Formula; Symmetry; Method; Remark; Result
hexagonal SrP; P6̄2m, no. 189; r2SCAN+rVV10; without LO-TO splitting; highest-frequency Γ mode without LO–TO splitting 429 cm⁻¹
RbAuI3; C2/m; r2SCAN + spin-orbit coupling; The undoped crystal's own electrons and holes change the coefficient by 10 μV/K or more up to 10¹⁹ per cm³ at 600 K and up to 10²⁰ at 900 K, and the second set's often at heavier doping and lower temperature too. Those values, of which some even have their sign reversed, hang on the gap, and on giving electrons and holes the same relaxation time. r2SCAN usually makes a gap too narrow. HSE06 gives these bands a gap of 0.79 eV; "intrinsic S(300 K) along the σ_max axis -636 uV/K; intrinsic S(600 K) along the σ_max axis -364 uV/K; intrinsic S(900 K) along the σ_max axis -271 uV/K; intrinsic S at room temperature along the principal axis with the second-largest σ 124 uV/K; intrinsic S at T = 600 K along the principal axis with the second-largest σ -60 uV/K; intrinsic S at T = 900 K along the principal axis with the second-largest σ -112 uV/K"